Crystal & Space group & Case & Theory & Remark & ΔE_sub [eV] \\
\hline
Hf5C2N3 & C2/m & Se atom occupying a N lattice site (Se(N)) (site 2 of 2), site fraction 1/9 & DFT-PBE & - & 3.7 \\
Sr2TiNbO6 & I4/m & Na substituting for Sr, 1 in 6 & vdW-DF2 & doubtful: it includes the strain energy of another functional's geometry & 1.9 \\
4H-plumbous iodide & - & In atom occupying a Pb lattice site (In(Pb)), site fraction 1/8 & PET-OMat-S+D3(BJ) (machine-learned potential) & - & 0.8 \\
ordered GaTe0.25Se0.5S0.25 & P3m1 & Bi atom occupying a Te lattice site (Bi(Te)), site fraction 1/4 & PET-OMat-S+D3(BJ) (machine-learned potential) & - & 1.2 \\